Calculated properties

GaN (gallium nitride) (P63mc), Ga-site Fe at the (11-20) prism-plane stacking fault, with a shift of 1/2[1-101], charge 0
functional: HSE06 on r2SCAN geometries
remark: not checked against measurements
segregation energy (on the site nearest the fault plane, negative if bound): -0.108 eV

GaP (gallium phosphide) (F-43m), Si substituting for Ga at the (110) antiphase boundary, after sliding sideways from the ideal structure, charge +1
functional: r2SCAN (VASP)
remark: not checked against measurements; the reference site may not be converged
segregation energy (on the site nearest the fault plane, negative if bound): -0.136 eV

Ni/Si-terminated NiSi(010) with one Ni atom 3.3 Å below the surface replaced by Br, axes b < a < c
functional: r2SCAN+rVV10 on rescaled rev-vdW-DF2 geometries
remark: the same calculation in rev-vdW-DF2 missed its lab check on pure metals; metastable, as a structure with a displaced host atom lies lower; reference state: metastable, as a structure with a displaced host atom lies lower
segregation energy (from the like site 5.0 Å deep, negative if this site is favored): -0.34 eV

Al (Fm-3m), Ga on Al's site at the coherent twin boundary on (111)
functional: r2SCAN (VASP)
remark: not checked against measurements
segregation energy (on the site nearest the fault plane, negative if bound): -0.036 eV